{"compound": "splitting of a free Rh(O)H2 molecule into neutral Rh(O)H and H fragments", "method": "r2SCAN-D4//ωB97X-D3(BJ)", "remark": "not checked against measurements", "bond dissociation energy (BDE) at 0 K [eV]": 2.58}
{"compound": "wurtzite AlN with 8.33% Be and 8.33% Ti on the cation sublattice", "system": "stress-free, Al40Be4Ti4N48 SQS supercell, one configuration", "method": "r2SCAN+rVV10", "ECN of Al": 4.0, "average bond distance of Al to its bonded neighbors [Å]": 1.886, "ECN of Be": 3.9, "average bond distance of Be to its bonded neighbors [Å]": 1.827, "ECN of Ti": 4.0, "average bond distance of Ti to its bonded neighbors [Å]": 1.913}
{"compound": "2H-MoSe2:V (P63/mmc, 12.5% Mo-site substitution, [V] = 2.0×10²¹ cm⁻³)", "system": "layered bulk, neutral dopants in a periodic supercell, undoped r2SCAN+rVV10 lattice parameters, without SOC", "method": "TASK on r2SCAN+rVV10 geometries", "remark": "not checked against measurements", "shift upon doping of the lowest component of the split minority-spin CBM [eV]": 0.095, "spectral weight of the lowest component of the split conduction band minimum in the minority-spin channel [%]": 75, "ΔE on doping, 2nd-lowest split CBM level (minority spin) [eV]": 0.229, "minority-spin spectral weight carried by the second-lowest level arising from the splitting of the conduction band minimum (CBM) [%]": 16}
{"compound": "reaction SiH2CH2CHCH2(a) → SiHCH2CHCH2(a) + H(a) on δ-Ni2Si(100), Ni termination, b < a < c axis convention", "method": "harmonic transition-state theory on optB88-vdW//rev-vdW-DF2", "remark": "the same calculation in rev-vdW-DF2 missed its lab check on barriers", "log10(k_f/s⁻¹) at 200 °C": 9.2, "log10(k_f/s⁻¹) at 300 °C": 10.1, "log10(k_f/s⁻¹) at 400 °C": 10.6, "common logarithm of the rate constant of the back reaction in s⁻¹ per site, at 300 °C and unit coverages": 13.1}
{"compound": "clean m-ZrO2(-111)", "system": "N atom (bonded to 2 C and Hf, and to Zr of the surface; one of 2 alike) of intact adsorbed Hf(NEtMe)4, surface concentration Γ = 0.75 nm⁻²", "method": "HSE06 ΔSCF on r2SCAN+rVV10 geometries", "remark": "its lab check passed, but had no case like this", "N 1s core ionization energy (relative to the vacuum level of the surface with no adsorbate, calibrated using one experimental peak) [eV]": 402.59}
{"compound": "F replacing O in the TiN(001) / a-Ta2O5 / TiN(001) stack", "system": "N = 8.6×10¹³ cm⁻², 2.0 Å from the electrode's outermost plane at interface 1, site with 2 Ta and 1 Ti bonds", "method": "HSE06", "remark": "one site in one model; includes another atom's leaving its site; includes a wider rearrangement of the stack; not checked against measurements", "formation energy with E_F at the electrode Fermi level, relative to F2 and O2 molecules [eV]": 0.73}
{"compound": "zinc-blende boron nitride", "system": "Ni at an interstitial site (Ni_i)", "method": "r2SCAN with HSE06 band edges", "remark": "a lower state may be missing; a charge may not be stable", "lowest stable charge state [e]": -2}
{"compound": "the reaction CH2CHCHCH* → CHCHCHCH* + H* on N/Ti-terminated TiN(100)", "method": "RPBE//rev-vdW-DF2", "remark": "not checked against measurements", "reaction energy E_rxn, non-interacting separate adsorbates [eV]": 0.93}
{"compound": "bare W(110)", "system": "Si atom (in Cl2HSi; bonded to H and 2 Cl, and to 4 W of the surface) of reacted SiHCl3 (split into Cl2HSi (on W) and Cl (on W)), coverage 0.88 per nm²", "method": "r2SCAN+rVV10", "remark": "other products may be lower", "bond length d(Si-H) [Å]": 1.69, "smallest bonded Si–Cl distance [Å]": 2.06, "Si-Cl bond length (max) [Å]": 2.29, "min. Si-W bond length (to surface) [Å]": 2.48, "longest Si–W bond length to the surface [Å]": 2.98, "height above the topmost non-hydrogen atom of the adsorbate-free surface [Å]": 1.9}
{"compound": "gaseous ZnCpMe", "system": "name: (cyclopentadienyl)(methyl)zinc", "method": "ωB97M-V//ωB97X-D3(BJ)", "remark": "not checked against measurements", "VIE [eV]": 8.61, "adiabatic ionization potential with rearrangement of the cation [eV]": 8.16}
{"compound": "gas-phase reaction SnH3(NMe2) → SnH4 + MeN=CH2", "method": "PBE0-D3(BJ)", "remark": "not checked against measurements", "enthalpy change of the reaction at 298 K [kJ mol⁻¹]": 86.1, "ΔrS(298 K, 1 bar) [J/(mol K)]": 139}
{"compound": "In_3/α-Al2O3(0001) (clean surface)", "system": "most favorable lying-down configuration", "method": "r2SCAN+rVV10", "remark": "the flat form isn't level", "smallest In-In separation within the cluster [Å]": 2.92, "nearest-neighbour distance to surface O [Å]": 2.25, "sum of the Bader charges of the cluster atoms [e]": 0.39, "Hirshfeld-partitioned net spin moment on the supported cluster [μ_B]": 0.7, "cluster–support adhesion energy, E_adh (gas-phase cluster fixed in the adsorbed geometry as reference, positive for binding) [eV]": 3.05}
{"compound": "zinc-blende GeSi", "system": "Mn substitutional on Si (Mn_Si), chemically ordered alloy, total spin moment of 4 μ_B in the -1 charge state and 5 μ_B in the -2 charge state", "method": "DD-r2SCAN", "remark": "such barriers missed their lab check, and real ones can be far lower", "classical barrier for electron capture at charge state -1 (configuration-coordinate diagram) [eV]": 0.27, "Marcus-theory energy barrier to electron capture, initial charge -1 [eV]": 0.27, "Marcus barrier for hole capture in charge state -2 [eV]": 1.26}
{"compound": "a-InGaZnO4 at a low density of 4.75 g/cm³", "system": "Ga atom (neighbours O at 1.82, 1.84, 1.88 and 1.89 Å; nearest metal In at 2.79 Å; 4.7 Å from the defect) at an O vacancy (charge +1; the missing O was bonded to 3 In and 1 Ga; nearest metals In at 2.0 Å, In at 2.3 Å, In at 2.5 Å, Ga at 2.7 Å and Zn at 3.5 Å)", "method": "HSE06 on r2SCAN geometries", "remark": "not checked against measurements; a learned potential made the glass; this method's Ga and In couplings were 30 to 70% too small in two measured radicals; the isotropic part lacks core polarization; this form is never the stable one in HSE06", "Ga-69 isotropic HFCC [MHz]": 69.8, "principal value of A(⁶⁹Ga) with the smallest magnitude [MHz]": 66.4, "intermediate-magnitude principal value of the ⁶⁹Ga hyperfine tensor [MHz]": 67.2, "⁶⁹Ga hyperfine principal value (largest in magnitude) [MHz]": 75.7}
{"compound": "MoI3 (molybdenum triiodide)", "space_group": "P6_3/mcm", "method": "rev-vdW-DF2", "remark": "not checked against measurements; has imaginary modes; open d shells are described poorly without a U", "Δ_fG at T = 200 °C, harmonic, referenced to Mo(s) + I2(g) at p(I2) = 1 bar [eV/atom]": -0.186, "Δ_fG at T = 300 °C, harmonic, referenced to Mo(s) + I2(g) at p(I2) = 1 bar [eV/atom]": -0.129, "Δ_fG at T = 400 °C, harmonic, referenced to Mo(s) + I2(g) at p(I2) = 1 bar [eV/atom]": -0.072}
{"compound": "amorphous phosphosilicate with a 1:8 phosphorus-to-silicon atom ratio (represented by Si32P4O74)", "system": "reaction P-O + NH3 → P-NH2 + H-O of one molecule with one P-O bond, molecule still unreacted next to one typical bond of 1.56 Å, first shell of 4 O around the attacked P and 1 P + 1 Si around the departing O, whose bond angle is 143°", "method": "r2SCAN+rVV10", "remark": "the glass is a bond-switching model; other bonds change too", "distance between the attacked P and the leaving O [Å]": 1.56, "P–N_mol distance at the attacked P [Å]": 3.17, "distance between the attacking molecule's nitrogen and the transferring hydrogen [Å]": 1.02, "O(leaving)–H(transferred) distance [Å]": 4.39}
{"compound": "bare Ru(0001) surface", "system": "dichlorobis(cyclopentadienyl)hafnium adsorbed on a full inhibitor layer of aniline (bound by aniline → C6H6N* + ½ H2; 1.9 per nm²), cell footprint 1.57 nm²", "method": "rev-vdW-DF2//r2SCAN+rVV10", "remark": "not checked against measurements", "molecular adsorption energy, E(surface + molecule) − E(surface) − E(molecule) [eV]": -0.82}
{"compound": "the second intermediate in the aqueous oxidation of the Ge-Si bond of Ge(SiH3)(OH)2-SiH3 (a cluster model of SiGe) by H2O2 with H3O⁺", "system": "3 further explicit waters, etchant at 1 mol/L, its parts already together, multistep oxidation; at this point: with the bond broken and nothing in its place", "method": "ωB97M-V/SMD//B3LYP-D4", "partial charge on the central Ge from IAO population analysis [e]": 0.45, "IAO atomic charge on the departing Si atom [e]": 1.01}
{"compound": "B incorporated on the Si sublattice where Si-terminated CoSi2(111) meets Ru(0001) in a coincidence lattice", "system": "one solute atom per 0.86 nm², with Ru strained 2% and 2% to fit a 7:13 surface-cell match at 5.2° rotation", "method": "PBEsol", "remark": "not checked against measurements; an idealized interface, with no sites tried inside the Ru", "energy of the solute at its most stable segregation site minus that on a substitutional site in bulk CoSi2 [eV]": -1.07}
{"compound": "N2* → 2 N* on Si-terminated IrSi(011) (b < a < c setting)", "method": "RPBE//rev-vdW-DF2", "remark": "a much lower path may exist", "E_TS − E_IS, with the adsorbed reactant as initial state [eV]": 3.54, "E_TS − E(gas-phase reactant) [eV]": 3.60}
{"compound": "the gas-phase dissociation InHI⁺ → InH + I⁺", "method": "ωB97M-V//ωB97X-D3(BJ)", "remark": "not checked against measurements", "fragmentation energy at 0 K [eV]": 4.82}
{"compound": "SiO2 (amorphous, Si:OH = 6:1, model formula Si36O75H6)", "system": "reaction Si-OH + NH3 → Si-NH2 + H2O of one molecule with one Si-OH bond, at a representative 1.61 Å Si–O bond, with the attacked Si coordinated by 4 O, and the leaving O by 1 H and 1 Si at 119° to that bond", "method": "r2SCAN+rVV10", "remark": "barely checked against measurements; the glass is a bond-switching model; probably about 0.2 eV too low, to judge by coupled cluster on molecules", "E(TS) − E(free molecule) − E(empty glass) [eV]": 1.26, "ΔE‡ relative to the molecule's lowest minimum beside the bond [eV]": 1.71}
{"compound": "gas-phase dissociation HfMeF3 → HfMeF2 + F", "method": "r2SCAN-D4//ωB97X-D3(BJ)", "remark": "not checked against measurements", "bond dissociation energy (BDE) at 0 K [eV]": 7.10}
{"compound": "GaEt3 adsorbed on bare Co(0001)", "system": "adsorbed without dissociation, 1.19/nm²", "method": "r2SCAN+rVV10", "remark": "at best metastable, as a reacted form is lower in r2SCAN+rVV10", "net Bader charge of the adsorbate [e]": -0.28, "adsorbate-induced work function change [eV]": -0.84, "absolute value of the Hirshfeld magnetic moment on the adsorbate [μ_B]": 0.06}
{"compound": "interstitial Si in the subsurface of Al-terminated θ-CuAl2(001)", "system": "1.4 × 10¹⁴ Si atoms/cm², most stable position in the 2.15–4.3 Å depth range", "method": "rev-vdW-DF2", "remark": "this method missed its lab check on pure metals; a whole plane shifted sideways, so it may depend on the slab's size; metastable, as a structure with a displaced host atom lies lower", "absorption energy (Si taken from solid Si, negative if exothermic) [eV]": 1.96, "relative energy (on-surface silicon taken as zero) [eV]": 1.92}
{"compound": "Bi at the Σ5 (210)[001] symmetric tilt grain boundary in fcc Cu", "system": "one solute atom per 0.86 nm²", "method": "r²SCAN", "remark": "only its sign was checked against measurements", "solute-induced change in the work of separation per solute atom in the Rice-Wang model, lowest-energy site on either fracture surface (negative = embrittling) [eV]": -1.96, "W_sep(segregated) − W_sep(clean), solute at the lowest-energy site on either fracture surface [J/m2]": -0.37}
{"compound": "aqueous conversion of [Co(S2O3)(H2O)5] (octahedral, quartet, ligand bound by 1 S) to [Co(S2O3)(H2O)3] (trigonal bipyramidal, quartet, ligand bound by 1 S and 1 sulfuryl O)", "system": "balanced by liquid water; ligand, in any protonation state: thiosulfate", "method": "r2SCAN-D4/SMD//B3LYP-D4 with no outer waters", "remark": "not checked against measurements", "ΔG° at 25 °C [kJ mol⁻¹]": 7.9}
{"compound": "Si (silicon)", "space_group": "Fd-3m", "system": "glide on (111) with slip vector 1/6[11-2], glide set, 2% biaxial compressive strain in the slip plane", "method": "LDA on r2SCAN geometries", "remark": "not checked against measurements", "γ_us (normal relaxation only) [mJ/m²]": 1826, "generalized stacking fault energy (GSFE) at the end of the slip path, relaxed only normal to the fault plane [mJ/m²]": 11.0}
{"compound": "interstitial Ge in amorphous Al2O3", "system": "q = +1, E_F = E_g/2 above the VBM, average of the lowest-energy sites of all cells", "method": "r²SCAN", "remark": "not checked against measurements; a learned potential made the glass", "E_sol (ref. bulk Ge) [eV]": 2.48, "insertion energy relative to an isolated Ge atom [eV]": -1.40}
{"compound": "gas-phase reaction Cr(CO)5(NH3) → Cr(CO)4(NH3) + CO", "method": "ωB97M-V//PBE0-D3(BJ)", "remark": "this method missed its lab check", "reaction enthalpy for bond cleavage at 298 K [kJ mol⁻¹]": 138.8, "ΔG (298 K, 1 bar) [kJ mol⁻¹]": 87, "ΔG (500 K, 1 bar) [kJ mol⁻¹]": 51, "ΔG (700 K, 1 bar) [kJ mol⁻¹]": 15}
{"compound": "GaNiZr", "space_group": "P-62m", "system": "geometry optimized at the r²SCAN level", "method": "r2SCAN + spin-orbit coupling + Boltzmann transport with a constant mean free path", "remark": "the same calculation in r2SCAN missed its lab check; so anisotropic that a polycrystal's value can lie far from the mean; numerically unsure, as it hardly conducts in one direction", "Hall carrier concentration n_H at 295 K (from the magnitude of the mean R_H) [×10²² cm⁻³]": 0.401}
{"compound": "dissociation of aqueous [Ga(C5H7O2)(H2O)4]²⁺ into [Ga(C5H7O2)(OH)(H2O)3]⁺ and H⁺", "system": "ligand, in any protonation state: acetylacetonate", "method": "PBE0-D3(BJ)/SMD//B3LYP-D4 with 12 explicit outer waters", "remark": "the same calculation in ωB97M-V/SMD missed its lab check; the method's mean absolute error on like measurements is 2.2 log units", "pKa (25 °C)": 4.0}